When Fe4O3S3 (space group R32) (at 5 GPa) is calculated with TPSS (remark: not the ground state), the net magnetization is 0.40 Bohr magnetons per atom. We ran AM05 on CuO5Zn4 (space group I-4m2) and found that its net magnetization is 0.00 Bohr magnetons per atom. When MnAuSb (space group F-43m) (on the lattice of MnPtSb) is calculated with DFT-PBE, the net magnetization is 1.50 Bohr magnetons per atom. When CrMnO3 (space group R3) is calculated with DFT-PBE, the net magnetization is 0.20 Bohr magnetons per atom. When a two-dimensional (2D) nanosheet of HfTe4V is calculated with DFT-PBE, the net magnetization is 0.00 Bohr magnetons per atom. When Sb2RuFeO6 (space group C2/m) is calculated with HSE03, the net magnetization is 0.60 Bohr magnetons per atom. When cubic SrRuO3 (space group Pm-3m) is calculated with DFT (LDA), the net magnetization is 0.18 Bohr magnetons per atom. As measured, SrRuO3 (GdFeO3-type orthorhombic perovskite, Pnma) has a saturation moment per atom of 0.32 μB (approximate). When Ag2CoCrF7 (space group Imma) is calculated with DFT (r2SCAN), the net magnetization is 0.55 Bohr magnetons per atom. We ran DFT (LDA) on Heusler MnRh2Sn (space group Fm-3m) and found that its net magnetization is 1.14 Bohr magnetons per atom. As measured, it has a saturation moment per atom of 0.775 μB (L2_1). When Mn2PCl (space group P-6m2) (on the lattice of Mn2AsCl) is calculated with hybrid DFT (HSE06), the net magnetization is 0.00 Bohr magnetons per atom. We ran DFT (r2SCAN) on F5RbV (space group Pmc21) and found that its net magnetization is 0.00 Bohr magnetons per atom. When CrMoO4 (space group Cmm2) (+2% uniaxial strain along [100], other dimensions held) is calculated with DFT-PBE, the net magnetization is 0.00 Bohr magnetons per atom.